| compound | case | theory | remark | result |
|---|---|---|---|---|
| wurtzite AlN with O on 6.25% of the anion sites and compensating vacancies on 2.08% of the cation sites | (0001) film at -2% biaxial strain, Al47N45O3 cell, single domain | r2SCAN+rVV10 | not checked against measurements | piezoelectric modulus e33 1.14 C/m2; piezoelectric modulus e31 -0.74 C/m2; piezoelectric modulus e15 -0.46 C/m2; e31,eff of a substrate-clamped thin film -1.03 C/m2 |
| wurtzite AlN alloyed with Dy at 8.33% of the cation sites | unstressed single-domain crystal, disorder represented by a single Al44Dy4N48 quasirandom cell | r²SCAN | not checked against measurements | piezoelectric modulus e33 1.61 C/m2; piezoelectric modulus e31 -0.62 C/m2; piezoelectric modulus e15 -0.32 C/m2; e31,eff of a substrate-clamped thin film -1.17 C/m2 |
| wurtzite ZnO with Mg on 66.7% of the cation sites | (0001) film at -1% biaxial strain, one quasi-random Mg32Zn16O48 cell, single domain | r2SCAN+rVV10 | not checked against measurements | piezoelectric modulus e33 1.45 C/m2; piezoelectric modulus e31 -0.70 C/m2; piezoelectric modulus e15 -0.49 C/m2; e31,eff of a substrate-clamped thin film -1.49 C/m2 |
| polar orthorhombic (Pca21) HfO2 with Al on 6.25% of the cation sites and compensating vacancies on 1.56% of the O sites, with the dopants filling adjacent cation planes in turn, normal to the polar phase's b axis | stress-free, Hf30Al2O63 cell, single domain, axis 1 the long one and 3 along the polarization as counted from fluorite | GGA-PBEsol | not checked against measurements | piezoelectric modulus e33 -1.59 C/m2; piezoelectric modulus e31 -2.09 C/m2; piezoelectric modulus e32 -1.50 C/m2; piezoelectric modulus e15 -0.30 C/m2; piezoelectric modulus e24 0.68 C/m2 |